DFT results

Ca4ZrPd5 [P4/mmm] by mBEEF (remark: doubtful) → N(E) within ~0.2 eV of EF 0.380 states/eV per atom
IrPd2Te6(10-10) [P-31m], 18.5 Å thin film by r2SCAN+SOC (remark: doubtful: it includes the strain energy of another functional's geometry) → surface energy σ 0.63 J/m²
Fe2Pd3Ni, thin film exposing the (100) face, ~12 Å slab cut parallel to {112} of the tetragonal parent structure, with Co occupying the outermost Fe sites by HSE06 → electron work function 4.30 eV
Sc3Rh [Pnma] by PBEsol → ΔEf -0.52 eV/atom
RaB2PbO6 [R-3], Al incorporated on the B sublattice (Al_B), substituted fraction x = 1/8 by HSE06 (remark: doubtful) → computed largest eigenvalue gap in the neighborhood of the Fermi level 3.092 eV
KH4F5 [C2/c] by HSE06 → computed largest eigenvalue gap in the neighborhood of the Fermi level 9.793 eV, computed HOMO-LUMO gap 9.793 eV
CaScPt2Al [I-4m2] by r2SCAN+SOC → N(E) within ~0.4 eV of EF 0.500 states/eV per atom
Tl5InS4 [C2/m] by HSE06 → computed E_gap 0.91 eV